DFT results

At the r2SCAN meta-GGA level, VHf2Se2S4 (C2/m) (remark: doubtful: it includes the strain energy of another functional's geometry) shows an energy relative to the composition-weighted average of VHf2Se6 and VHf2S6 in their P-31m forms of 0.684 meV/atom.